Computed values

According to DFT-r2SCAN, chalcopyrite-type SnZnSb$_2$ has a lowest zone-centre optic mode frequency (negative when imaginary) of 49.09 cm-1. At the DFT-r2SCAN level, PtSi$_2$ in Pnnm, no. 58 shows a length of lattice vector a of 5.629 Å, a cell length b of 6.045 Å, a lattice parameter c of 2.816 Å, a density of 8.707 g/cm³ and a mean distance to the closest neighbouring atom of 2.391 Å.